DFT results

We ran transition-state theory on rev-vdW-DF2//r²SCAN+rVV10 (no better than guessing on published processes) on the initial uptake of TiCl4 with no inhibitor on bare TiN(100) vs. a-TiO2, σ(OH) = 4.1 nm⁻² (precursor partial pressure 10 Pa) (remark: this method missed its lab check on sticking probabilities; first steps on ideal surfaces, not a film's selectivity; one patch of a glass that a learned potential made; this approach missed its lab check on selectivity; uptake on TiN(100) may be too high; uptake on TiO2 may be too high) and found that its log10 of the uptake rate on TiN(100) over that on TiO2 (150 °C) is 0.0, its log10 of the uptake rate on TiN(100) over that on TiO2 (250 °C) is 0.0 and its log10 of the uptake rate on TiN(100) over that on TiO2 (350 °C) is 0.0.